Simulation summary

Q: What does r²SCAN+rVV10 give for one Ne atom on free-standing monolayer h-BN with a six-atom hole (one ring) whose 6 rim atoms each carry one H?
A: The zero-point correction to the energy relative to the free gas (at the transition state for passing through) is 0.029 eV.